Calculated properties

Compound	Symmetry	Functional	Result
ScAlF6	No. 225	PET-MAD-S 1.6 (machine-learned potential)	shear modulus (VRH average) 55.01 GPa; Young's modulus (Voigt–Reuss–Hill average) 141.3 GPa; elastic constant C11 279.2 GPa; elastic constant C12 24.38 GPa; elastic constant C44 28.84 GPa; Poisson's ratio (Hill) 0.284
SrMg4SO4	No. 12	PBEsol	shear modulus (VRH average) 32.84 GPa; Young's modulus (Voigt–Reuss–Hill average) 88.02 GPa; maximum phonon frequency at Γ (simulation cell) 506.9 1/cm; Poisson's ratio (Hill) 0.340; polycrystalline P-wave velocity 6.113 km/s; transverse sound velocity v_t of the polycrystalline aggregate 3.008 km/s
Fr2CuAgTiSe4	No. 21	PET-MAD-S 1.6+D3(BJ) (machine-learned potential)	shear modulus (VRH average) 16.18 GPa; Young's modulus (Voigt–Reuss–Hill average) 40.92 GPa; Poisson's ratio (Hill) 0.265; polycrystalline P-wave velocity 2.881 km/s; transverse sound velocity v_t of the polycrystalline aggregate 1.630 km/s; elastic-constant Debye temperature T_D 174.2 K
HfSnGe2O8	I-4	PET-MAD-S 1.6 (machine-learned potential)	shear modulus (VRH average) 81.68 GPa; Young's modulus (Voigt–Reuss–Hill average) 217.8 GPa; elastic constant C11 414.8 GPa; elastic constant C12 186.4 GPa; elastic constant C13 133.1 GPa; elastic constant C33 281.4 GPa
ZnCd2C3N6	No. 12	PET-OMat-S (machine-learned potential)	shear modulus (VRH average) 26.08 GPa; Young's modulus (Voigt–Reuss–Hill average) 71.35 GPa; maximum phonon frequency at Γ (simulation cell) 2033 1/cm; enthalpy of mixing ΔH_mix from the R-3m end members CdCN2 and ZnCN2 6.991 meV atom⁻¹; Poisson's ratio (Hill) 0.368; polycrystalline P-wave velocity 5.301 km/s
Rb2AuBr	No. 166	PBEsol	shear modulus (VRH average) 5.84 GPa; Young's modulus (Voigt–Reuss–Hill average) 15.13 GPa; elastic constant C11 19.58 GPa; elastic constant C12 6.75 GPa; elastic constant C13 10.37 GPa
ZrWMo	No. 107	MACE-MPA-0 (machine-learned potential)	shear modulus (VRH average) 72.86 GPa; Young's modulus (Voigt–Reuss–Hill average) 195.8 GPa; elastic constant C11 379.9 GPa; elastic constant C12 126.7 GPa; elastic constant C13 137.1 GPa; elastic constant C33 317.6 GPa
CaBi2SnO6	No. 146	PBEsol	shear modulus (VRH average) 33.23 GPa; Young's modulus (Voigt–Reuss–Hill average) 89.08 GPa; elastic constant C11 166.1 GPa; elastic constant C12 113.5 GPa; elastic constant C13 53.25 GPa
FePtNi2	No. 123	EAM (force field)	shear modulus (VRH average) 57.03 GPa; Young's modulus (Voigt–Reuss–Hill average) 155.7 GPa; elastic constant C11 231.8 GPa; elastic constant C12 175.5 GPa; elastic constant C13 174.4 GPa; elastic constant C33 216.1 GPa
ordered Zn0.25Cd0.75ZrBi	No. 107	PET-OMat-S (machine-learned potential)	shear modulus (VRH average) 17.92 GPa; Young's modulus (Voigt–Reuss–Hill average) 48.24 GPa; elastic constant C11 80.61 GPa; elastic constant C12 29.56 GPa; elastic constant C13 38.92 GPa; elastic constant C33 97.72 GPa
Cu2FeBr4	No. 121	MACE-MPA-0 (machine-learned potential)	shear modulus (VRH average) 9.16 GPa; Young's modulus (Voigt–Reuss–Hill average) 23.22 GPa; maximum phonon frequency at Γ (simulation cell) 205.1 1/cm; Poisson's ratio (Hill) 0.268; polycrystalline P-wave velocity 2.550 km/s; transverse sound velocity v_t of the polycrystalline aggregate 1.436 km/s
Ac3LuO6	No. 8	PBEsol	shear modulus (VRH average) 35.81 GPa; Young's modulus (Voigt–Reuss–Hill average) 94.70 GPa; maximum phonon frequency at Γ (simulation cell) 533.5 1/cm; enthalpy of mixing ΔH_mix from the P-3m1 end members Ac2O3 and Lu2O3 49.70 meV atom⁻¹; Poisson's ratio (Hill) 0.322; polycrystalline P-wave velocity 3.809 km/s